Calculated properties

When the carbon-tungsten pair (C$_{O}$–W$_{Hf}$) in monoclinic hafnium oxide (space group P2$_{1}$/c, No. 14) (q = 0, 3-coordinate O site, point group C1) is calculated with DFT-r2SCAN, the bond length C-W (at the defect) is 1.772 Å and the net spin moment is 0 μB.
When the carbon-tungsten pair (C$_{O}$–W$_{In}$) in bixbyite indium oxide (space group Ia-3, No. 206) (C1-symmetric defect with net charge +1) is calculated with HSE06 at r2SCAN's lattice, the bond length C-W (at the defect) is 1.815 Å.